Simulation summary

Task: estimate the r2SCAN-D4/SMD//B3LYP-D4 result for the oxidative attack of H$_2$O$_2$ on the Si–Si bond of the SiGe model cluster SiF$_3$-Si(SiH$_3$)$_2$GeH$_3$ in aqueous solution (3 extra explicit H2O, [etchant] = 1 M, multistep oxidation pathway) (remark: this method missed its lab check).
Answer: G(reactant complex) − G(separated reactants) at 25 °C 25.6 kJ/mol, first transition-state free energy with respect to infinitely separated reactants (silicon–oxygen bond formation and hydrogen transfer, 25 °C) 20.6 kJ/mol, ΔG(INT) vs. separated reactants (adduct, 25 °C) 15.4 kJ/mol, second transition-state free energy at 25 °C for silicon–oxygen bond formation with hydrogen transfer and cleavage of the Si–Si and O–O bonds, referenced to infinitely separated reactants 8.2 kJ/mol and Gibbs energy ΔG of the post-reactive complex relative to the reactants at infinite separation (25 °C) -489.1 kJ/mol

Q: What does HSE06 on r2SCAN+rVV10 geometries give for O-doped wurtzite Al$_{0.75}$Sc$_{0.25}$N with O on 6.25% of anion sites and charge-compensating vacancies on 2.08% of cation sites ((0001) thin film, -2% epitaxial strain, one Al$_{35}$Sc$_{12}$N$_{45}$O$_3$ SQS supercell, lowest unconstrained path found for ferroelectric switching of 48 f.u.)?
A: The theoretical band gap (at the transition state) is 4.43 eV.

Task: estimate the r2SCAN+rVV10 result for the reaction CH3* → CH2* + H* (decomposition of an adsorbed fragment; the group's H moves to a surface Ge atom that is three or more bonds from its site) at the two atoms of one dimer (Ge-CH3 and Ge-H) on otherwise bare Ge(001)-(2×1) (2.56 nm² slab cell) (remark: not checked against measurements).
Answer: reaction energy to the product, at the best site found 0.74 eV

Task: estimate the PBEsol + harmonic transition-state theory on rescaled r2SCAN geometries and vibrations result for diffusion of interstitial F in cubic niobium (Im$\bar{3}$m) (remark: not checked against measurements).
Answer: log10 of the diffusion coefficient in m²/s at 100 °C -14.3, log10 of the diffusion coefficient in m²/s at 400 °C -11.2, log10 of the diffusion coefficient in m²/s at 800 °C -9.7, diffusion activation energy Q (from the slope of the Arrhenius plot at 400 °C) 0.53 eV and log10 of the diffusion pre-exponential factor D$_0$ (m²/s) at 400 °C -7.2

Task: estimate the r2SCAN+rVV10 result for a Cl atom (bonded to Ge, and to Hf of the surface) of intact adsorbed GeCl4 on amorphous HfO2 with 6.7 OH per nm² (coverage 0.84 per nm²) (remark: one small patch, and a learned potential made the glass; at best metastable, as a reacted form is lower).
Answer: bonded Cl–Ge distance 2.38 Å, distance from adsorbate Cl to the bonded surface Hf atom 2.71 Å and Δz above the uppermost heavy atom of the adsorbate-free surface -0.5 Å

Task: estimate the r2SCAN+rVV10 on rescaled r2SCAN geometries result for the V_Ru–B complex in tetragonal Ru$_2$Al$_3$ (I4/mmm) (remark: not checked against measurements).
Answer: log10 of the vacancy-to-host-atom ratio at which half of the boron is trapped at 100 °C -19.5, log10 of the vacancy-to-host-atom ratio at which half of the boron is trapped at 400 °C -11.1 and log10 of the vacancy-to-host-atom ratio at which half of the boron is trapped at 800 °C -7.2

Q: What does PBE0-D3(BJ)/SMD//B3LYP-D4 give for the HCl-assisted H$_2$O$_2$ oxidation of the Si-Si bond of the Si model cluster SiH$_2$(OH)-SiH$_3$ in aqueous solution (1 mol dm⁻³ preassociated etchant, 3 further water molecules treated explicitly, oxidation in more than one elementary step) (remark: this method missed its lab check; in ωB97M-V/SMD it lies below a neighboring minimum, so is no barrier from that side)?
A: The Gibbs free energy of the second transition state (H transfer) relative to the separated reactants at 25 °C is 39.2 kJ/mol.

Task: estimate the LAK on r2SCAN geometries result for cubic BN (F-43m) with Zn on 1.56% of the B sites (1.3×10²¹ cm⁻³) (periodic array of neutral dopants, at the undoped r2SCAN lattice, no spin-orbit coupling) (remark: not checked against measurements; its carriers are neither clearly free nor bound).
Answer: total magnetic moment per dopant 0.99 μ_B, on-site magnetic moment of zinc 0.14 μ_B and magnetic moment μ$_{NN}$ on the neighbors of Zn 0.40 μ_B

Task: estimate the ωB97M-V//ωB97X-D3(BJ) result for the gas-phase ligand exchange Rh(C2H4)2(acac) + GeH4 → RhH(C2H4)2 + GeH3OC(CH3)(CHC(CH3)(O)) (acac: acetylacetonate).
Answer: Eckart κ(T) for the highest transition state at T = 100 °C 1, Eckart κ(T) for the highest transition state at T = 200 °C 1, Eckart κ(T) for the highest transition state at T = 300 °C 1 and Eckart κ(T) for the highest transition state at T = 400 °C 1

Q: What does RPBE//rev-vdW-DF2 give for H2 adsorbed on Ru(10-15) precovered with 1.8 chd per nm² (1.69 nm² cell, chd: 1,3-cyclohexadiene) (remark: the same calculation in rev-vdW-DF2 missed its lab check on clean surfaces; an adsorbed state may be short-lived; it may split as it lands)?
A: The adsorption energy, with more negative values meaning stronger binding is -0.34 eV.

Q: What does r²SCAN give for a single Nb atom inserted into an amorphous SiCN:H network with 39 at.% H (energetically preferred site of each cell, arithmetic mean over cells) (remark: not checked against measurements; the glass is a bond-switching model)?
A: The transition level ε(2+/+) measured from the VBM is 0.63 eV and the transition level ε(+/0) measured from the VBM is 1.40 eV.

Q: What does r²SCAN give for a Zn atom (bonded to 4 O; 2.45 Å from the defect) at interstitial H (charge -1; as a hydroxyl; nearest metals Zn at 2.4 Å, In at 2.4 Å, Zn at 2.4 Å, In at 2.5 Å and Zn at 2.9 Å) in a-In–Ga–Zn–O with cation ratio In:Ga:Zn = 5:1:6 (remark: such values missed their lab check; a learned potential made the glass; the structure isn't a minimum in HSE06; it may ionize in a larger cell; metals trap two of the electrons, and in HSE06 such forms are almost never as stable as charge +1)?
A: The C_Q(⁶⁷Zn) is 27.2 MHz and the asymmetry parameter of the nuclear quadrupole interaction is 0.67.

Task: estimate the HSE06-D3(BJ)//r2SCAN+rVV10 result for the reaction O-H* + Ta(OMe)5 → O-Ta(OMe)4* + MeOH (first ligand exchange) on α-cristobalite SiO$_2$(101) slab with 4.9 single Si–OH groups per square nanometer of surface (periodic cell with a 1.63 nm² cross section).
Answer: slab LUMO energy relative to vacuum after the reaction step (any gaseous product removed) -1.25 eV

Q: What does PBEsol on HSE06 geometries give for substitutional Mg on the Ga site adjacent to substitutional Cd on the Ga site in gallium phosphide (charge -1, spin 1/2, about Cs symmetry, nucleus: Ga with 4 P at 2.30 to 2.37 Å, 2.3 Å from the atom with the most spin, mean of 2 alike)?
A: The spin density integrated over the atom's Voronoi cell is 0.003 electrons.

Task: estimate the r2SCAN+rVV10 + harmonic transition-state theory on rescaled rev-vdW-DF2 geometries and vibrations result for bulkward diffusion of B at δ-Ni$_2$Si(100) (Ni termination) (axes b < a < c, 1.9 B atoms/nm², from its most stable site up to 2.15 Å deep to that 2.15 to 4.3 Å deep) (remark: not checked against measurements; a whole plane shifted sideways, so it may depend on the slab's size).
Answer: log₁₀[k(200 °C)/s⁻¹] -12.8, log₁₀[k(300 °C)/s⁻¹] -8.3 and log₁₀[k(400 °C)/s⁻¹] -5.2

Q: What does r²SCAN give for interfacial Pd in the Ru(0001)/β-Si$_3$N$_4$(0001) coincidence-lattice supercell (Γ = 1/1.58 atoms/nm², 25:3 interface supercell, twisted by 30°, Si$_3$N$_4$ lattice strained 2.6% and 2.6%) (remark: not checked against measurements; an idealized interface, with no sites tried inside the Si3N4)?
A: The lowest segregation energy, referenced to a substitutional site in bulk Ru (negative values favour segregation) is -0.87 eV.

Task: estimate the r2SCAN with half a core hole result for an O atom (neighbours Zn at 1.99 Å (which has 4 O), Zn at 1.99 Å (4 O), In at 2.16 Å (5 O), In at 2.17 Å (6 O)) in amorphous In-Zn oxide (In:Zn = 1:1) (defect-free, quenched sample 6, 1 eV broadening, energy scale calibrated to ZnO's measured peak) (remark: not checked against measurements; a learned potential made the glass).
Answer: O K-edge XAS peak cross-section (1st of 2 peaks) 0.94 Mb and O K-edge absorption cross section at the 2nd of 2 peaks 0.93 Mb

Task: estimate the r²SCAN result for interstitial F in ZrC (Fm-3m) (another low site, F takes a site of C and pushes that atom out, F next to 6 Zr and 1 C, host C displaced off the lattice sites, 0.21 Å from the nearest ideal C site).
Answer: F vibrational energy ħω (lowest of three modes, frozen host lattice) 30 meV, energy quantum of the second-highest of the three localised fluorine vibrations with the host held fixed 31 meV and energy of the highest of the three local vibrational modes of F in a frozen host lattice 40 meV

Task: estimate the r2SCAN on HSE06 geometries result for substitutional Zr on the Al site adjacent to substitutional Mg on the Al site in α-alumina (charge -1, spin 1/2, about C1 symmetry, nucleus: Zr with 6 O at 1.97 to 2.21 Å, part of the defect and with the most spin) (remark: hardly checked against measurements for such a metal; the orbital term is left out, and may be large; the isotropic part lacks core polarization; in a test radical the isotropic part was over 25% off the all-electron value).
Answer: ⁹¹Zr anisotropic hyperfine coupling constant b (A∥ = a + 2b) 25.0 MHz

Task: estimate the r2SCAN+rVV10 on rescaled r2SCAN geometries result for B trapped at a vacancy of Au in AuAl2 (Fm-3m) (B next to 8 Al, including the vacancy's formation, B taken from B2H6 with release of H2, removed Au referred to the pure element) (remark: not checked against measurements).
Answer: E$_{sol}$ (no ZPE) 1.99 eV and ZPE-corrected solution energy (ZPE from r2SCAN) 1.61 eV

Q: What does r²SCAN give for substitutional Sr on the Zr site adjacent to substitutional F on the O site in baddeleyite (zirconia) (net charge -1, at the O lattice position having 3 Zr atoms 2.05 to 2.16 Å away) (remark: such values missed their lab check)?
A: The O 1s XPS binding energy shift from the pristine host (initial-state approximation, one atom 3.3 Å away from the defect center) is -0.08 eV, the O 1s XPS binding energy shift from the pristine host (initial-state approximation, one atom 3.4 Å away from the defect center) is -0.12 eV, the O 1s binding energy shift from the defect-free crystal in the initial-state approximation, for one atom 3.5 Å from the defect centre (lower value of 2 site types at this distance) is -0.43 eV, the O 1s BE(defective) − BE(pristine), initial state only, single atom, higher-valued of 2 kinds of site at 3.5 Å from the defect centre is -0.17 eV, the initial-state contribution to the O 1s XPS binding-energy shift from the pristine crystal, averaged over 2 atoms 3.6 Å from the defect centre is -0.06 eV and the O 1s XPS binding energy shift from the pristine host (initial-state approximation, one atom 4.6 Å away from the defect center) is -0.43 eV.

Task: estimate the rev-vdW-DF2 result for Si3H8 adsorbed on Si-terminated CoSi2(111) precovered with 0.7 iPr-dad per nm² (1.49 nm² cell, iPr-dad: 1,4-diisopropyl-1,4-diazabutadiene) (remark: this method missed its lab check on clean surfaces; the clean surface's cell may differ in width).
Answer: ΔE$_{ads}$ relative to the clean surface (positive = weaker adsorption) -0.17 eV

Task: estimate the r²SCAN result for P on Al's site in wurtzite AlN (P63mc) (net spin 0 μB at charge +2 and 1 μB at charge +1) (remark: one charge is never the lowest (negative U); such energies were too low in their lab check).
Answer: Franck-Condon photoionization energy for electron release from charge +1 2.78 eV and vertical emission energy for radiative hole capture at charge state +1 2.12 eV

Task: estimate the r²SCAN result for a S interstitial in orthorhombic titanium disilicide (Fddd) (S pushes one Si aside and takes its lattice position, S$_2$ atmosphere at 1 bar, barring compound formation) (remark: not checked against measurements; the lowest interstitial has a host atom off its site, which may take a high barrier to reach).
Answer: log10 of the sulfur solubility (atoms per host atom) at 800 °C -12.1

Q: What does harmonic transition-state theory on rev-vdW-DF2 give for CH$_3$NH* → CH$_3$N* + H* on D0₂₃-ZrAl$_3$(110), Al-terminated (remark: this method missed its lab check on barriers)?
A: The log10 k$_{fwd}$ (s⁻¹) at 200 °C is 0.6, the log10 k$_{fwd}$ (s⁻¹) at 300 °C is 2.8, the log10 k$_{fwd}$ (s⁻¹) at 400 °C is 4.4 and the lg(k$_{rev}$/s⁻¹) at 300 °C, site-normalised, unit coverages is 3.5.

Q: What does binary-encounter-Bethe (BEB) theory on G0W0 levels//ωB97X-D3(BJ) give for gaseous Si2HCl5 (name: pentachlorodisilane) (remark: this method missed its lab check)?
A: The maximum of the total ionization cross section σ$_{ion}$(E) for electron collisions is 22.6 Å².

Task: estimate the HSE06 result for substitutional Mo on the Al site in cubic ordered In$_{0.25}$Al$_{0.75}$P (P$\bar{4}$3m) (alloy with ordered site occupancies).
Answer: most positive thermodynamically stable charge state 1 e and lower end of the stable charge-state range -1 e

Task: estimate the ωB97M-V//r2SCAN+rVV10 result for the etch reaction ZrF4(s) + iPrOH(g) → ZrF3(OiPr)(g) + HF(g) of ZrF$_4$ in its bulk form (C2/c) (remark: only r2SCAN+rVV10 has a lab check's verdict).
Answer: energy of the overall reaction per atom removed 2.95 eV

Task: estimate the r²SCAN result for antimony impurity atoms dissolved in hexagonal zirconium diboride (P6/mmm) (chemical-potential range limited by precipitation of the pure elements or by vacancies forming spontaneously, without other compounds as competing phases) (remark: this method missed its lab check; may not be converged with the cell's size; this route is in doubt).
Answer: activation energy for Zr-vacancy-mediated diffusion at equilibrium under Zr-rich conditions, referenced to the most stable site 11.21 eV and B-rich equilibrium activation enthalpy of diffusion via V_Zr, with its most stable site as the zero of energy 6.15 eV

Task: estimate the transition-state theory on HSE06-D3(BJ)//r2SCAN+rVV10 result for the reaction Cl* + H* → HCl(g) (recombinative desorption) at neighbouring atoms of two dimers in one row (Si-Cl and Ge-H) on pseudomorphic Si$_{0.75}$Ge$_{0.25}$(001)-2×1 on the Si lattice (−1.0% strain), with co-adsorbed H on sites surrounding the reaction site (2.36 nm² slab cell) (remark: r2SCAN+rVV10 missed its lab check on barriers; a lower path may exist; one random arrangement of the alloy; the saddle may be that of another motion).
Answer: log k (base 10, s⁻¹), 400 °C -6.1, log k (base 10, s⁻¹), 600 °C -1.3, log k (base 10, s⁻¹), 800 °C 1.7 and log k (base 10, s⁻¹), 1000 °C 3.7

Task: estimate the r2SCAN+rVV10//rev-vdW-DF2 result for the reaction HCHO* → CH2* + O* on Mo(110) precovered with 1.8 CH2CHCHCH2 per nm² (1.12 nm² cell) (remark: the same calculation in rev-vdW-DF2 missed its lab check on clean surfaces' barriers; the layer has a lower arrangement that the search missed).
Answer: intrinsic activation energy of the surface step, from the adsorbed reactant 0.50 eV, reverse barrier referenced to the products adsorbed separately 2.28 eV and change in transition-state energy from the clean surface, with both energies relative to the gas -0.01 eV

Q: What does r2SCAN on HSE06 geometries give for substitutional Te on the As site adjacent to substitutional O on the As site in gallium arsenide (charge +1, spin 1/2, about C1 symmetry, nucleus: Te with 4 Ga at 2.67 to 2.74 Å, part of the defect, 4.58 Å from the atom with the most spin) (remark: this charge is never the stable one)?
A: The spin density integrated over the atom's Voronoi cell is 0.009 electrons.